According to r2SCAN, rock-salt HfC (Fm-3m) (-3% biaxial strain in the (110) plane) has a density of states within about 0.2 eV of the Fermi level of 0.124 states/eV per atom, an energy relative to the unstrained cell of 43.42 meV/atom and a mean in-plane stress, positive in tension of -19.31 GPa. According to PBE, SnGeSi (P3m1) (uniaxial strain ∥ [0001]: +2.4%, transverse dimensions constant) has a density of states within about 0.2 eV of the Fermi level of 0.054 states/eV per atom, an energy relative to the unstrained cell of 5.365 meV/atom and a uniaxial stress, positive in tension of 2.721 GPa. According to rSCAN, Ti₃ScN₄ (Pm3̄m) has a density of states within about 0.2 eV of the Fermi level of 0.384 states/eV per atom. According to r2SCAN, Al₄Ba (I4/mmm) ((001)-plane biaxial strain: +3%) has a density of states within about 0.2 eV of the Fermi level of 0.274 states/eV per atom, an energy relative to the unstrained cell of 12.98 meV/atom and a mean in-plane stress, positive in tension of 2.715 GPa. According to vdW-DF-cx, BiTe (R3̄m) (biaxially strained by +1% in the (0001) plane, cell otherwise fixed) has a density of states within about 0.2 eV of the Fermi level of 0.635 states/eV per atom, an energy relative to the unstrained cell of 2.806 meV/atom and a mean in-plane stress, positive in tension of 1.222 GPa. According to r2SCAN+rVV10, GaW₃N (Pm3̄m) has a density of states within about 0.2 eV of the Fermi level of 0.480 states/eV per atom. According to r2SCAN, Nb₂CSn MAX phase has a density of states within about 0.2 eV of the Fermi level of 0.415 states/eV per atom. At the LDA level, Ru₂SbS (Pmm2) shows a density of states within about 0.2 eV of the Fermi level of 0.538 states/eV per atom and a mean Fermi velocity of 3.592 10⁵ m/s.